First-principles data

crystal, space group, method, result
CuCmOS, P4/nmm, DFT-r2SCAN, density-of-states mass of conduction electrons 0.30 m0; effective density of states at the conduction band edge at 300 K 4.2e+18 cm^-3; energy separation to the next conduction band of the same spin 0.47 eV; hole effective mass mp* 1.4 m0; valence-band density-of-states effective mass 2.8 m0; effective density of states in the valence band at 300 K 1.2e+20 cm^-3
monoclinic MgCoGe2O6, P2_1/c, r2SCAN+U, density-of-states mass of conduction electrons 0.38 m0; effective density of states at the conduction band edge at 300 K 5.8e+18 cm^-3; energy separation to the next conduction band of the same spin 0.97 eV; hole effective mass mp* 15 m0; valence-band density-of-states effective mass 8.1 m0; effective density of states in the valence band at 300 K 5.8e+20 cm^-3
triclinic CH5N5O6PbS, P-1, r2SCAN+rVV10, density-of-states mass of conduction electrons 5.4 m0; effective density of states at the conduction band edge at 300 K 3.2e+20 cm^-3; E_CB2 − E_CB1 0.05 eV; hole effective mass mp* 8.3 m0; valence-band density-of-states effective mass 7.2 m0; effective density of states in the valence band at 300 K 4.8e+20 cm^-3
triclinic C19H16FeOS, P1, r2SCAN+rVV10, density-of-states mass of conduction electrons 6.4 m0; effective density of states at the conduction band edge at 300 K 4e+20 cm^-3; E_CB2 − E_CB1 0.05 eV; valence-band density-of-states effective mass 21 m0; effective density of states in the valence band at 300 K 2.4e+21 cm^-3; energy separation between the two highest valence bands 0.01 eV
tetragonal Rb2TeI2Br4, I4/mmm, r2SCAN+rVV10, density-of-states mass of conduction electrons 0.90 m0; effective density of states at the conduction band edge at 300 K 2.1e+19 cm^-3; E_CB2 − E_CB1 1.26 eV; hole effective mass mp* 1.0 m0; valence-band density-of-states effective mass 1.2 m0; effective density of states in the valence band at 300 K 3.2e+19 cm^-3
Na2TlLaF8, Pmmm, DFT-r2SCAN, density-of-states mass of conduction electrons 1.0 m0; effective density of states at the conduction band edge at 300 K 2.6e+19 cm^-3; E_CB2 − E_CB1 3.46 eV; hole effective mass mp* 3.9 m0; valence-band density-of-states effective mass 12 m0; effective density of states in the valence band at 300 K 9.9e+20 cm^-3
monoclinic PIO4, C2/c, DFT-r2SCAN, density-of-states mass of conduction electrons 1.6 m0; effective density of states at the conduction band edge at 300 K 5.3e+19 cm^-3; E_CB2 − E_CB1 0.59 eV; hole effective mass mp* 2.6 m0; valence-band density-of-states effective mass 4.0 m0; effective density of states in the valence band at 300 K 2e+20 cm^-3
tetragonal Rb2TeBr2Cl4, I4/m, r2SCAN+rVV10, density-of-states mass of conduction electrons 1.6 m0; effective density of states at the conduction band edge at 300 K 5.2e+19 cm^-3; E_CB2 − E_CB1 0.84 eV; hole effective mass mp* 1.4 m0; valence-band density-of-states effective mass 1.8 m0; effective density of states in the valence band at 300 K 6.2e+19 cm^-3
cubic Ba2CuTaO6 (barium copper tantalum oxide), Fm-3m, DFT-r2SCAN, density-of-states mass of conduction electrons 8.2 m0; effective density of states at the conduction band edge at 300 K 5.9e+20 cm^-3; energy separation to the next conduction band of the same spin 0.01 eV; hole effective mass mp* 1.5 m0; valence-band density-of-states effective mass 4.1 m0; effective density of states in the valence band at 300 K 2.1e+20 cm^-3
triclinic KSbBrF3, P-1, DFT-r2SCAN, density-of-states mass of conduction electrons 0.95 m0; effective density of states at the conduction band edge at 300 K 2.3e+19 cm^-3; E_CB2 − E_CB1 0.57 eV; hole effective mass mp* 4.5 m0; valence-band density-of-states effective mass 8.8 m0; effective density of states in the valence band at 300 K 6.6e+20 cm^-3
triclinic Sr3Ga3N5 (strontium gallium nitride), P-1, DFT-r2SCAN, density-of-states mass of conduction electrons 0.23 m0; effective density of states at the conduction band edge at 300 K 2.8e+18 cm^-3; E_CB2 − E_CB1 1.60 eV; hole effective mass mp* 1.5 m0; valence-band density-of-states effective mass 2.2 m0; effective density of states in the valence band at 300 K 8.4e+19 cm^-3
triclinic C14H22Cl4N4, P-1, r2SCAN+rVV10, density-of-states mass of conduction electrons 4.5 m0; effective density of states at the conduction band edge at 300 K 2.4e+20 cm^-3; E_CB2 − E_CB1 0.05 eV; hole effective mass mp* 8.9 m0; valence-band density-of-states effective mass 10 m0; effective density of states in the valence band at 300 K 8.3e+20 cm^-3
CsRbBrCl, F-43m, r2SCAN+rVV10, density-of-states mass of conduction electrons 0.34 m0; effective density of states at the conduction band edge at 300 K 5e+18 cm^-3; E_CB2 − E_CB1 0.42 eV; hole effective mass mp* 2.4 m0; valence-band density-of-states effective mass 8.5 m0; effective density of states in the valence band at 300 K 6.2e+20 cm^-3
orthorhombic AgPdGaO4 (silver palladium gallium oxide), Imma, DFT-r2SCAN, density-of-states mass of conduction electrons 0.52 m0; effective density of states at the conduction band edge at 300 K 9.5e+18 cm^-3; E_CB2 − E_CB1 0.60 eV; hole effective mass mp* 2.6 m0; valence-band density-of-states effective mass 4.3 m0; effective density of states in the valence band at 300 K 2.2e+20 cm^-3
NbO2F, Amm2, DFT-r2SCAN, density-of-states mass of conduction electrons 1.5 m0; effective density of states at the conduction band edge at 300 K 4.5e+19 cm^-3; E_CB2 − E_CB1 0.15 eV; hole effective mass mp* 2.3 m0; valence-band density-of-states effective mass 8.6 m0; effective density of states in the valence band at 300 K 6.3e+20 cm^-3
monoclinic Rb3Tb2YO6 (rubidium terbium yttrium oxide), C2/m, DFT-r2SCAN, density-of-states mass of conduction electrons 1.3 m0; effective density of states at the conduction band edge at 300 K 3.8e+19 cm^-3; E_CB2 − E_CB1 0.92 eV; hole effective mass mp* 2.4 m0; valence-band density-of-states effective mass 8.0 m0; effective density of states in the valence band at 300 K 5.7e+20 cm^-3
orthorhombic Ca5Te3O14, Cmce, DFT-r2SCAN, density-of-states mass of conduction electrons 0.52 m0; effective density of states at the conduction band edge at 300 K 9.5e+18 cm^-3; E_CB2 − E_CB1 1.02 eV; hole effective mass mp* 3.5 m0; valence-band density-of-states effective mass 5.5 m0; effective density of states in the valence band at 300 K 3.2e+20 cm^-3
TlVCl6, R-3, r2SCAN+rVV10, density-of-states mass of conduction electrons 2.7 m0; effective density of states at the conduction band edge at 300 K 1.1e+20 cm^-3; E_CB2 − E_CB1 0.09 eV; hole effective mass mp* 1.8 m0; valence-band density-of-states effective mass 4.2 m0; effective density of states in the valence band at 300 K 2.2e+20 cm^-3
Ca3UO6, R-3, DFT-r2SCAN, density-of-states mass of conduction electrons 25 m0; effective density of states at the conduction band edge at 300 K 3.2e+21 cm^-3; E_CB2 − E_CB1 0.00 eV; hole effective mass mp* 4.6 m0; valence-band density-of-states effective mass 8.4 m0; effective density of states in the valence band at 300 K 6.1e+20 cm^-3
Ta3O7F, Cmmm, DFT-r2SCAN, density-of-states mass of conduction electrons 0.66 m0; effective density of states at the conduction band edge at 300 K 1.3e+19 cm^-3; E_CB2 − E_CB1 0.57 eV; hole effective mass mp* 2.9 m0; valence-band density-of-states effective mass 8.9 m0; effective density of states in the valence band at 300 K 6.7e+20 cm^-3
monoclinic SrHI2, C2/m, r2SCAN+rVV10, density-of-states mass of conduction electrons 1.3 m0; effective density of states at the conduction band edge at 300 K 3.5e+19 cm^-3; E_CB2 − E_CB1 0.22 eV; hole effective mass mp* 1.2 m0; valence-band density-of-states effective mass 1.5 m0; effective density of states in the valence band at 300 K 4.5e+19 cm^-3
orthorhombic technetium hexafluoride (TcF6), Pnma, r2SCAN+rVV10, density-of-states mass of conduction electrons 6.8 m0; effective density of states at the conduction band edge at 300 K 4.4e+20 cm^-3; energy separation to the next conduction band of the same spin 0.00 eV; E_CBM(opposite spin) − E_CBM 0.44 eV; hole effective mass mp* 9.5 m0; valence-band density-of-states effective mass 8.0 m0
cubic francium chloride (FrCl), Pm-3m, r2SCAN+rVV10, density-of-states mass of conduction electrons 0.29 m0; effective density of states at the conduction band edge at 300 K 4e+18 cm^-3; E_CB2 − E_CB1 0.48 eV; hole effective mass mp* 3.2 m0; valence-band density-of-states effective mass 5.8 m0; effective density of states in the valence band at 300 K 3.5e+20 cm^-3
triclinic C17H18BrO2P, P-1, r2SCAN+rVV10, density-of-states mass of conduction electrons 4.8 m0; effective density of states at the conduction band edge at 300 K 2.6e+20 cm^-3; E_CB2 − E_CB1 0.02 eV; hole effective mass mp* 14 m0; valence-band density-of-states effective mass 8.5 m0; effective density of states in the valence band at 300 K 6.2e+20 cm^-3